DFT results

## MgZn3SeTe3 (Amm2)
DFT (PBEsol) results
heat of formation: -0.52 eV per atom

## Rb3O4F (I4/mmm, No. 139)
SevenNet-0 (machine-learned potential) results
heat of formation: -1.32 eV per atom

## C3H9Br2IS (C2/c, No. 15)
BEEF-vdW results
remark: doubtful: it includes the strain energy of another functional's geometry
heat of formation: -0.26 eV per atom

## HfPo (P63/mmc, No. 194)
TM results
heat of formation: -0.07 eV per atom

## CeCdPO (R-3m)
DFT (PBEsol) results
heat of formation: -1.71 eV per atom

## lithium ruthenate (C2/c, No. 15), C2 order with 56% unlike pairs
DFT (PBEsol) results
remark: doubtful
heat of formation: -1.61 eV per atom

## MgHf4Co5 (P4/mmm)
MS0 results
remark: doubtful: it includes the strain energy of another functional's geometry
heat of formation: -0.31 eV per atom

## ordered In0.5Sc0.5N (P3m1, No. 156)
r2SCAN meta-GGA results
heat of formation: -1.03 eV per atom